Simulation summary

Crystal	Space group	Functional	Softest optical mode frequency at q = 0 (negative if unstable) [cm^-1]	Average electronic part of the relative permittivity	Direction-averaged n(0)	n$_{e}$ − n$_{o}$
BaSiF$_{6}$	R$\bar{3}$m	r2SCAN meta-GGA	-25.93	2.163	1.471	0.025